{"compound": "NiBi2F8", "space_group": "C2/m", "system": "sheet, 1 layer", "method": "r2SCAN+rVV10", "remark": "not the ground state", "theoretical E_gap [eV]": 2.75}
{"compound": "Ni3Cu", "space_group": "P4/mmm", "method": "vdW-DF-cx", "net spin moment [Bohr magnetons per atom]": 0.41}
{"compound": "cubic AgCo₄Se₈", "space_group": "#216", "method": "DFT-r2SCAN", "theoretical E_gap [eV]": 0.00}
{"compound": "tetragonal YBa₂O₃F", "space_group": "#129", "system": "Rb_Ba (5-fold site), 1 out of 8", "method": "DFT-PBEsol", "substitution energy E_sub [eV]": 4.06}
{"compound": "rhombohedral Al₄AgCo₂Ir", "space_group": "#166", "method": "SevenNet-l3i5 (machine-learned potential)", "lowest zone-center optical phonon frequency (negative if imaginary) [1/cm]": 70.93}
{"compound": "tetragonal VZrF₆", "space_group": "#139", "system": "Va_V[0], pure-element reservoirs, 32-atom supercell", "method": "DFT-r2SCAN", "remark": "doubtful", "defect formation enthalpy ΔHf [eV]": 4.31}
{"compound": "orthorhombic Ti₄N", "space_group": "#65", "method": "N12-SX", "N(E) within ~0.4 eV of EF [states/eV per atom]": 0.395}
{"compound": "monoclinic Zr₈C₃N₂", "space_group": "#12", "system": "(110) facet, film 5.6 angstroms in thickness", "method": "DFT (LDA)", "remark": "doubtful: it includes the strain energy of another functional's geometry", "surface energy σ [J m-2]": 2.51}
{"compound": "alpha′-InAg₃", "method": "BLYP", "remark": "doubtful", "N(E) within ~0.4 eV of EF [states/eV per atom]": 0.330}
{"compound": "tetragonal Zn₃Au₂Rh", "space_group": "#123", "method": "AM05", "N(E) within ~0.4 eV of EF [states/eV per atom]": 0.269}
{"compound": "tetragonal NbLaPO", "space_group": "#129", "system": "(100) facet, film 8.0 angstroms in thickness", "method": "HISS", "remark": "doubtful: it includes the strain energy of another functional's geometry", "surface energy σ [J m-2]": 1.51}
{"compound": "HfSnPtSe6", "system": "neutral Hf-on-Sn antisite in a sheet, 36-atom cell", "method": "HSEsol", "theoretical maximum gap around the Fermi energy [eV]": 1.552, "theoretical HOMO-LUMO gap [eV]": 1.552}
{"compound": "monoclinic ZnPdNa₂O₄", "space_group": "#10", "method": "HLE17", "average electron effective mass [m₀]": 1.42}
{"compound": "orthorhombic Sn₂Au₂CuAg", "space_group": "#67", "system": "(010) facet, film 6.6 angstroms in thickness", "method": "DFT (LDA)", "work function φ [eV]": 4.59}
{"compound": "orthorhombic ZnHgS₂", "space_group": "#33", "system": "(100) facet, film 10.2 angstroms in thickness", "method": "HSE12s", "ionization potential [eV]": 6.47}
{"compound": "monoclinic SnSrS₂", "space_group": "#8", "system": "(010) facet, film 11.7 angstroms in thickness", "method": "DFT-HSE06", "mean nearest-neighbour (NN) spacing [Å]": 2.689, "height difference between the highest and lowest nuclei in the film [Å]": 8.979, "shortest interatomic contact [Å]": 2.576}